Task: estimate the r2SCAN meta-GGA result for Cu2HgGeS3Te (0 1 0) (space group Cm) (slab thickness = 4.0 Å).
Answer: ionization potential 5.83 eV

Task: estimate the r²SCAN+D3(BJ)+SOC result for Zn25Cd2 (space group P1) (dopant pair: middle).
Answer: density of states within about 0.4 eV of the Fermi level 0.201 states/eV per atom

Q: What does SCAN give for YSc5Ga6O18 (space group P3) (remark: doubtful: it includes the strain energy of another functional's geometry)?
A: The formation energy is -3.03 eV per atom.

Q: What does PET-OMat-S (machine-learned potential) give for In2PSb (space group I-42d)?
A: The lowest optical phonon at the zone centre (negative if imaginary) is 49.19 cm⁻¹.

Q: What does r2SCAN meta-GGA give for Sb substituting for Si (4-fold site) in Ca2MgCu4Si3 (space group P-4m2) (1 in 12)?
A: The substitution energy is -0.55 eV.

Task: estimate the DFT (PBEsol) result for F substituting for N (next to 6 Nb) in ZrNb3N4 (space group P-6m2) (site fraction 1/16).
Answer: density of states within about 0.4 eV of the Fermi level 0.321 states/eV per atom

Task: estimate the r2SCAN meta-GGA result for W substituting for vanadium in V4Al5 (space group I4/mmm) (site fraction 1/12).
Answer: lattice constant a 8.493 Å, lattice constant c 3.568 Å, mean distance from the doped site to its 12 nearest neighbours 2.745 Å and change in volume per atom 0.531 %

Task: estimate the WC result for HgZnSe2 (space group Pmn21).
Answer: computed band gap 0.00 eV

Task: estimate the DFT (PBEsol) result for Fe5Al6 (space group Immm).
Answer: volume 12.5 Å³ per atom

Q: What does LDA+U give for Rb2CdNiF6 (space group Fm-3m) (remark: not the ground state)?
A: The volume is 14.2 Å³ per atom.

Q: What does r²SCAN+rVV10 give for PdNiF6 (10-10) (space group R-3) (slab thickness = 7.1 Å) (remark: doubtful: it includes the strain energy of another functional's geometry)?
A: The surface energy is 1.33 J/m².

Task: estimate the r2SCAN meta-GGA result for Ge5Si3C2 (1 0 0) (space group Imm2) (slab thickness = 5.4 Å) (remark: doubtful: the cells may differ in a second way, such as a distortion that only some of them made, so their differences needn't come from the stated change).
Answer: density of states within about 0.2 eV of the Fermi level 0.326 states/eV per atom

Q: What does HISS give for SrTa2O6 (11-20) (space group P-31m) (slab thickness = 7.9 Å) (remark: doubtful: it includes the strain energy of another functional's geometry)?
A: The surface energy is 1.08 J/m².

Q: What does DFT (PBEsol) give for a (001) film of Mg3PtPd (about 9 Å thick ({110} on the underlying tetragonal axes), with Ag for the outermost Mg)?
A: The mean distance to the nearest neighbour is 2.624 Å, the height between the outermost atoms is 6.800 Å and the distance from a replaced site to the nearest atom of the rest of the film is 2.724 Å.

Task: estimate the r2SCAN meta-GGA result for Cd3Se2Te (0 1 0) (space group Fdd2) (slab thickness = 13.2 Å).
Answer: surface energy 0.30 J/m²

Q: What does DFT (PBEsol) give for N substituting for O in infinite-layer SrCuO2 (site fraction 1/16)?
A: The substitution energy is 4.39 eV.

Q: What does DFT (PBEsol) give for Y6TaNbO14 (space group C2)?
A: The volume is 13.1 Å³ per atom.

Task: estimate the vdW-DF3-opt1 result for a neutral He interstitial in TiPt6Ga (space group P4/mmm) (32-site supercell).
Answer: density of states within about 0.4 eV of the Fermi level 0.467 states/eV per atom

Task: estimate the DFT-LDA result for MnRhSb (space group F-43m).
Answer: density of states within about 0.4 eV of the Fermi level 0.606 states/eV per atom, spin polarisation near the Fermi level 33.65 %, largest spin moment on one atom 3.151 μB, magnetocrystalline anisotropy (positive for an easy axis) 0.000 meV/atom, magnetocrystalline anisotropy per volume (positive for an easy axis) 0.000 MJ/m³ and orbital moment of the most magnetic element 0.045 μB

Task: estimate the SOGGA result for La substituting for Ca (12-fold site) in Ca3Pd9B2Ge (space group P-3) (site fraction 1/9) (remark: doubtful: it includes the strain energy of another functional's geometry).
Answer: substitution energy -0.43 eV

Task: estimate the rSCAN result for Lu substituting for Ti (8-fold site) in Ti5Sn3 (space group P6_3/mcm) (site fraction 1/20).
Answer: density of states within about 0.4 eV of the Fermi level 0.860 states/eV per atom

Task: estimate the WC result for a neutral Cu vacancy (next to 3 Al and 9 Cu) in PtCu3Al (space group R3m) (35-atom cell).
Answer: density of states within about 0.4 eV of the Fermi level 0.400 states/eV per atom

Task: estimate the r2SCAN meta-GGA result for Sc2Al3Ge2 (space group C2/m).
Answer: volume 17.6 Å³ per atom

Q: What does HSEsol+SOC give for Ir8SiGe3 (space group Pm)?
A: The density of states within about 0.4 eV of the Fermi level is 0.380 states/eV per atom.